First-principles data

Compound  System  Method  Result
polar orthorhombic Hf0.5Zr0.5O2 (space group 29) with cation-site Ba at 3.12% and compensating O vacancies on 1.56% of the O sublattice  epitaxially strained to the (111) plane of the polar phase at +1% biaxial strain, in its own lowest-energy orientation, single Zr16Hf15BaO63 SQS  r²SCAN+rVV10  average Bader charge of Ba 1.53 e; average Bader charge of Hf 2.73 e; average Bader charge of Zr 2.68 e; average Bader charge of O -1.36 e
antipolar Pbca phase of Hf0.5Zr0.5O2 with Ba and W substituted on 6.25% and 6.25% of the cation sites, respectively  no applied stress, one SQS realization with cell contents Hf14Zr14Ba2W2O64  r²SCAN+rVV10  average Bader charge of Ba 1.54 e; average Bader charge of Hf 2.72 e; average Bader charge of Zr 2.68 e; average Bader charge of W 3.13 e; average Bader charge of O -1.33 e